β-Si3N4, point defect Ir_Si, charge +1, atom: N with 2 Si at 1.74 to 1.76 Å and 1 Ir at 1.84 Å, 1.8 Å from the defect
functional: HSE06 ΔSCF on r2SCAN geometries
remark: such values missed their lab check
N 1s core-level shift relative to the same site in the perfect crystal: 1.42 eV
N 1s binding energy minus its site-averaged value in the defect-free lattice: 1.12 eV

SiO2 (amorphous, dried, strained and exposed Si, free OH: 1.4/nm²), N atom (bonded to C and N) of intact adsorbed 1,2,4-triazole, coverage 0.69 per nm²
functional: PBEsol ΔSCF on r2SCAN+rVV10 geometries
remark: not checked against measurements; one small patch, and a learned potential made the glass; the surface is metastable, as it has a lower form; less sure, as electrons probably drifted into a level that the hole pulls down
core-level N 1s binding-energy shift (relative to N bonded to C and N in gaseous triazole): 1.38 eV